r2SCAN gives BaCaCuF7 (P21/c) an elastic constant C11 of 77.0 GPa, an elastic constant C12 of 50.6 GPa, an elastic constant C13 of 38.7 GPa, an elastic constant C22 of 91.5 GPa, an elastic constant C23 of 42.9 GPa and an elastic constant C33 of 107 GPa.
r2SCAN+U gives BiCoF6Na (P-31c) a magnetic moment of 0.00 μB per atom.